Calculated properties

Within PET-OMAD-S (machine-learned potential), Hf$_{3}$CN$_{2}$ (I4/mmm, No. 139) is found to have a G$_{Hill}$ of 167.4 GPa, a Hill Young's modulus E$_{H}$ of 411.1 GPa, a C$_{11}$ of 466.7 GPa, a C$_{12}$ of 193.0 GPa, a C$_{13}$ of 101.1 GPa and a C$_{33}$ of 541.1 GPa.

Within r²SCAN, the (10$\bar{1}$0) surface plane of LaYO$_{3}$ (lanthanum yttriate) (R32, No. 155) (3.5 Å film) is found to have an electron affinity of 1.4 eV.

Within PBE+D3, the (001) surface plane of GeO$_{2}$ (germanium(IV) oxide) (I4$_{1}$/amd, No. 141) (4.6 Å film) is found to have a surface formation energy of 1.9 J m⁻².

Within PBE0@PBE, a sheet of InGaSSe (R3m) (3 layers) is found to have a calculated bandgap of 2.2 eV.

Va$_{Si}$[0] in MoGeSi (I4mm, No. 107) (27-atom cell) was studied in GGA-PBEsol, where its mean radial shift ⟨Δr⟩ of the defect's first neighbours (negative if inward) equals -0.007 angstrom and its largest displacement magnitude among host-lattice atoms equals 0.190 angstrom.

Zn$_{2}$MgO$_{3}$ (P31m, No. 157) was studied in MACE-MPA-0 (machine-learned potential), where its formation energy equals -2.0 eV atom⁻¹.

stannite Cu2CdSnS4 (I-42m) was studied in GGA-PBE, where its density equals 4.628 g/cc, its average nearest-neighbour interatomic distance equals 2.377 angstrom and its average distance between Cd and its 4 nearest neighbours equals 2.567 angstrom. As measured, it has a density of 4.778 g/cm³ (stannite, 300 K, X-ray).

Within r²SCAN, CaEu (P-6m2) is found to have a mean atomic volume of 44 Å³ per atom.

Hf$_{4}$Bi$_{2}$NaKO$_{12}$ (Pmm2, No. 25) was studied in SevenNet-l3i5 (machine-learned potential), where its highest Gamma-point phonon wavenumber of the calculated cell equals 793.9 cm^-1.

The (10$\bar{1}$0) surface plane of ordered Hf$_{0.5}$Zr$_{0.5}$N (R$\bar{3}$m, No. 166) (3.7 Å film) was studied in GGA-PBEsol, where its D(E) averaged from about 0.2 eV below to about 0.2 eV above E$_{F}$ equals 0.490 states/eV per atom.

TiSnSr$_{2}$O$_{6}$ (P4mm, No. 99) was studied in LAK (remark: doubtful: it includes the strain energy of another functional's geometry), where its formation energy equals -3.0 eV atom⁻¹.

Within rSCAN, SnHfS$_{2}$Se$_{2}$ (P3m1, No. 156) is found to have a calculated largest gap near E$_{F}$ of 0.911 eV and a calculated electronic gap between occupied and empty levels of 0.911 eV.

The (0001) surface plane of PbTi$_{3}$ (P6$_{3}$/mmc, No. 194) (4.7 Å film) was studied in EAM (force field), where its surface formation energy equals 0.8 J m⁻².

Within WC, ordered KCl$_{0.5}$Br$_{0.5}$ (P4/mmm, No. 123) (remark: doubtful: it includes the strain energy of another functional's geometry) is found to have a formation energy of -1.9 eV atom⁻¹.

Within GGA-PBEsol, TiZrHfN$_{3}$ (Imm2, No. 44) is found to have a cell parameter a of 3.136 angstrom, a cell parameter along the b axis of 4.444 angstrom, a lattice constant c of 9.399 angstrom, a density of 9.118 g/cc, an average nearest-neighbour interatomic distance of 2.188 angstrom and a shortest interatomic contact of 2.175 angstrom.

The (0001) surface of Nb3S4 (P63/m) (6.7 Å film) was studied in r²SCAN, where its surface formation energy equals 1.1 J m⁻².